At the r2SCAN+rVV10//rev-vdW-DF2 level, the reaction AlH3(N(CH3)3)* → AlH3* + N(CH3)3* on Ru(0001) precovered with 13.8 Al per nm² (1.02 nm² cell) (remark: the same calculation in rev-vdW-DF2 missed its lab check on clean surfaces' barriers; an adsorbed state may be short-lived; the surface itself rearranges; no saddle, as the path falls straight to the products; the top lies below the separated reactants or products) shows an energy of the highest point on the proposed path relative to the adsorbed reactant of -0.38 eV.
At the optB88-vdW//rev-vdW-DF2 level, the elementary step Al(CH3)I* + * → AlI* + CH3* on Mo(110) (remark: the same calculation in rev-vdW-DF2 missed its lab check; an adsorbate has partly split; a pose with a barely broken bond is lower; no saddle, as the path falls straight to the products) shows an energy of the highest point on the proposed path relative to the adsorbed reactant of 1.20 eV.